Computed values

[r2SCAN] cubic Ti₃InN [Pm3̄m], biaxially strained by +2% in the (001) plane: ΔE vs. the undeformed cell = -0.590 meV per atom, mean in-plane stress σ∥ (positive = tensile) = 1.638 GPa
[vdW-DF] orthorhombic Mo₃Pt₄Co [Cmm2]: cell volume per atom = 16 Å^3/atom